1. Cu<sub>2</sub>NiCo (P-6m2, no. 187), Fe-for-Ni substitution, 1 in every 9 substituted: r²SCAN density of states N(E) averaged over approximately E<sub>F</sub> ± 0.4 eV 0.708 states/eV per atom, spin polarization near E<sub>F</sub> -46.23 %, largest local spin magnetic moment μ<sub>spin</sub> 3.167 Bohr magnetons
2. NiNbSi(001) surface (Pnma, no. 62), 7.0 Å thick: r²SCAN avg. NN distance r<sub>NN</sub> 2.392 angstrom, film thickness measured between the outermost atomic centers 5.680 angstrom, smallest interatomic separation 2.266 angstrom
3. CoCuSn6 (R-3): BEEF-vdW density of states N(E) averaged over approximately E<sub>F</sub> ± 0.2 eV 0.565 states/eV per atom
4. AlW<sub>4</sub>Ta<sub>5</sub>(110) surface (P4/mmm, no. 123), 9.2 Å thick: r²SCAN WF 4.88 eV
5. Cu<sub>2</sub>Pt(11-20) surface (P-3m1, no. 164), 5.3 Å thick: EV93 density of states N(E) averaged over approximately E<sub>F</sub> ± 0.2 eV 0.412 states/eV per atom
6. ZnCa<sub>2</sub>NSb (P2<sub>1</sub>/m, no. 11): HSEsol average electron effective mass 0.61 m₀
7. Cs6GaBAs4 (C2): PBEsol+D3(BJ) alloy formation enthalpy from the C2/c parent compounds Cs<sub>3</sub>BAs<sub>2</sub> and Cs<sub>3</sub>GaAs<sub>2</sub> 8.971 meV/atom
8. CuPdSr<sub>3</sub> (P2<sub>1</sub>/m, no. 11): SevenNet-0 (machine-learned potential) volume per atom 34.2 Å³/atom